r2SCAN+rVV10//rev-vdW-DF2 run on Hf(HCl)CpNCl adsorbed on Hf/N-terminated HfN(100) (remark: the same calculation in rev-vdW-DF2 missed its lab check; some starts fell apart, so it may be short-lived) finished: formation energy (against Hf(s), CH4(g), HCl(g), NH3(g) and H2(g)) = 0.55 eV
RPBE//rev-vdW-DF2 run on SiH2CH3 adsorbed on Ru/Si-terminated CsCl-type RuSi(110) precovered with 14.4 Si per nm², 0.97 nm² cell (remark: the same calculation in rev-vdW-DF2 missed its lab check on clean surfaces; the surface itself rearranges) finished: formation energy (against CH4(g), SiH4(g) and H2(g)) = 0.32 eV, change in adsorption energy from the clean surface (positive if weaker) = 0.75 eV
rev-vdW-DF2 run on Ir(acac) adsorbed on Ir(100), acac: acetylacetonate (remark: this method missed its lab check) finished: formation energy (against Ir(s), CH4(g), H2O(g) and H2(g)) = 4.33 eV
r2SCAN+rVV10//rev-vdW-DF2 run on RhO(chd) adsorbed on Rh(100), chd: 1,3-cyclohexadiene (remark: the same calculation in rev-vdW-DF2 missed its lab check) finished: formation energy (against Rh(s), CH4(g), H2O(g) and H2(g)) = 5.50 eV
optB88-vdW//rev-vdW-DF2 run on Rh(CH2CHCH2) on Al/Rh-terminated RhAl(110) with 3.0 preadsorbed Cl atoms/nm², 1.01 nm² cell (remark: the same calculation in rev-vdW-DF2 missed its lab check on clean surfaces; the layer rearranges into a higher form than its reference, and a lower one may exist) finished: formation energy (against Rh(s), CH4(g) and H2(g)) = 2.88 eV, change in adsorption energy from the clean surface (positive if weaker) = 0.03 eV
r2SCAN+rVV10//rev-vdW-DF2 run on NH2NH* on Mo(321) with C5H5 preadsorbed at 2.4 nm⁻², 1.67 nm² cell (remark: the same calculation in rev-vdW-DF2 missed its lab check on clean surfaces; the layer has a lower arrangement that the search missed) finished: formation energy (against NH3(g) and H2(g)) = 0.24 eV
HSE run on interstitial O near the interface of amorphous Al2O3 on amorphous InGaZn4O7, 5.4 Å into the amorphous Al2O3 from interface 2, bonded to 1 O at charge +2, bonded to 4 Al at charge -2, Fermi level at the VBM of amorphous InGaZn4O7, against O2 molecules (remark: one site in one model; its depth differs with its charge; not checked against measurements) finished: formation energy (charge +1) = -0.01 eV
RPBE//rev-vdW-DF2 run on SiH3SiH2 adsorbed on the Si-terminated Mo3Si(110) surface precovered with 8.9 Si atoms/nm², 1.35 nm² cell (remark: the same calculation in rev-vdW-DF2 missed its lab check on clean surfaces) finished: formation energy (against SiH4(g) and H2(g)) = -0.28 eV
r2SCAN+rVV10//rev-vdW-DF2 run on Al(CH3CH(CH2)CH3)Cp adsorbed on Al/Cu-terminated θ-CuAl2(101) (remark: the same calculation in rev-vdW-DF2 missed its lab check) finished: formation energy (against Al(s), CH4(g) and H2(g)) = 8.15 eV
DD-PBE0 run on Cl_O defect in a-In-Ga-Zn-O with a cation ratio of In:Ga:Zn = 1:1:2, at an O site originally bonded to Zn at 1.93 Å, Zn at 2.01 Å, In at 2.08 Å, Zn at 2.11 Å, Fermi level at the conduction band minimum, against ½Cl2 and ½O2 (remark: a learned potential made the glass; not checked against measurements; one site in one model; includes a lasting rearrangement of the glass) finished: formation energy (charge +1) = 1.54 eV
r2SCAN+rVV10//rev-vdW-DF2 run on SiH2I_ad on the Si termination of tetragonal WSi2(112) already bearing O adatoms at an areal density of 12.9 nm⁻², 1.24 nm² cell (remark: the same calculation in rev-vdW-DF2 missed its lab check on clean surfaces; the surface itself rearranges; may include a further rebuilding of the surface) finished: formation energy (against SiH4(g), HI(g) and H2(g)) = -1.19 eV
HISS run on interstitial Si near the interface of HfO2/SiO2 on Si(001), 2.5 Å into the amorphous HfO2 from interface 2, the first interface of SiO2 with HfO2, bonded to 1 Hf + 3 O at charge +2, bonded to 1 Hf + 3 O at charge 0, Fermi level at the VBM of Si, against Si (remark: one site in one model; not checked against measurements) finished: formation energy (charge +1) = 0.92 eV
HSE run on interstitial O near the interface of Hf0.5Zr0.5O2/SiO2 on Si(001), 0.6 Å into the Si from interface 1, the upper (001) face of Si against SiO2, bonded to 2 Si at charge 0, bonded to 2 Si at charge -2, Fermi level at the VBM of Si, against O2 molecules (remark: one site in one model; the defect moves or rebonds away from this site; not converged with the cell's size; not checked against measurements) finished: formation energy (charge 0) = -4.43 eV
HSE run on C interstitial near the interface of SiO2 on the (0001) and (000-1) faces of 4H-SiC, model 3, 1.5 Å into the 4H-SiC from interface 1, the Si face, (0001), of 4H-SiC against SiO2, bonded to 2 C + 1 Si at charge +2, bonded to 1 C + 3 Si at charge -2, Fermi level at the VBM of 4H-SiC, against graphite (remark: one site in one model; its depth differs with its charge; not checked against measurements) finished: formation energy (charge -1) = 7.04 eV, formation energy (charge -2) = 10.10 eV
HISS run on oxygen interstitial (O_i) in amorphous InGaZnO4, at a site where it rests at charge 0 as a peroxide ion, with O bonded to Ga at 1.87 Å, Zn at 2.24 Å, and O bonded to Zn at 2.02 Å, Zn at 2.17 Å, In at 2.31 Å, Fermi level at the conduction band minimum, against ½O2 (remark: a learned potential made the glass; not checked against measurements, and a related check on crystals missed; one site in one model) finished: formation energy (charge -2) = -1.79 eV
r2SCAN+rVV10//rev-vdW-DF2 run on cyclo[C(CHC)CCCHCH] on O-precovered Ru(10-15) (8.9 O per nm²), 1.35 nm² cell (remark: the same calculation in rev-vdW-DF2 missed its lab check on clean surfaces; the layer rearranges into a higher form than its reference, and a lower one may exist; the search may have missed a lower arrangement of the layer) finished: formation energy (against CH4(g) and H2(g)) = 9.44 eV, change in adsorption energy from the clean surface (positive if weaker) = 1.98 eV